First-principles data

- LaY2RhPd2Sn3 [Amm2], (010) surface, 12.9 Å film: HSE03 DOS near E$_F$ (about ±0.2 eV) 0.372 states/eV per atom
- Sc4C2F [R-3m], neutral Sc vacancy (6-fold site), 28-atom cell, from the pure elements: PET-MAD-S 1.6 (machine-learned potential) energy of formation 2.90 eV
- Ba$_3$Fe$_2$ZnO$_9$ [P-3m1, No. 164]: OFR2 DOS near E$_F$ (about ±0.4 eV) 0.262 states/eV per atom, spin polarisation of the electronic states near the Fermi level -35.57 %, largest local magnetic moment (spin contribution) 2.345 μB
- LiBiF4 [I41/a], (001) surface, 8.4 Å film: PBEsol surface energy γ 0.55 J/m^2
- FeIr$_6$Pt [P4/mmm, No. 123], Ag-on-Ir substitution (next to 2 Fe, 8 Ir and 2 Pt), site fraction 1/24: r2SCAN+rVV10 DOS near E$_F$ (about ±0.4 eV) 0.998 states/eV per atom, spin polarisation of the electronic states near the Fermi level 14.63 %, total spin moment per cell 12.64 μB, largest local magnetic moment (spin contribution) 3.272 μB
- β-SeO$_2$, Cr-on-Se substitution (site 2 of 2), site fraction 1/8: r2SCAN+rVV10 total spin moment per cell 2 μB
- La$_4$YGa$_5$ (101) surface [P4/mmm, No. 123], 14.4 Å thick film: r²SCAN surface energy γ 1.19 J/m^2
- Rb$_3$K$_2$AuBi$_2$ [R-3m, No. 166], neutral Au vacancy, supercell size: 32 atoms: PBEsol total spin moment per cell 0.988 μB, largest local magnetic moment (spin contribution) 0.104 μB